First-principles data

formula  space group  case  theory  remark  maximum zone-center phonon frequency (no LO-TO splitting) [cm^-1]
AgSnSb  P3m1  -  PBEsol  without LO-TO splitting  134
Al3P2As  Pmm2  -  GFN1-xTB (tight binding)  without LO-TO splitting  416
BeCdO2  I-42d  at 12 GPa  r2SCAN  without LO-TO splitting  794
YRuIr  Imma  +1.5% isotropic strain within the (001) plane  PET-OMAD-S (machine-learned potential)  without LO-TO splitting  236
BiTeF  P3m1  +1.6% uniaxial strain along [11-20]  HSE06+D3  without LO-TO splitting  173
Ga4AlP2As3  R3m  +3% biaxial strain in the (0001) plane  HSE06  without LO-TO splitting  402
KLaSrF6  P3  -  PBEsol  without LO-TO splitting  397
Na2CoSnI6  R3  -  MACE-MPA-0 (machine-learned potential)  without LO-TO splitting  124
Hf2TaMoS4Se4  C2/m  -  r²SCAN+D3(BJ)  not the ground state; without LO-TO splitting  335
BaInGa3  I-4m2  -  r2SCAN  without LO-TO splitting  203
AgHSe  Aem2  -  optB88-vdW  without LO-TO splitting  2242
Ta2VNi  P4/mmm  -  r2SCAN  without LO-TO splitting  274
Ag2CdGeSeTe3  Cm  -  PBEsol  without LO-TO splitting  235
NbWIr2  Pmmm  -  SevenNet-0 (machine-learned potential)  without LO-TO splitting  148
ScAsSe3  P21/m  -  PBEsol  without LO-TO splitting  279
GaPbS  R-3m  -  rev-vdW-DF2  without LO-TO splitting  328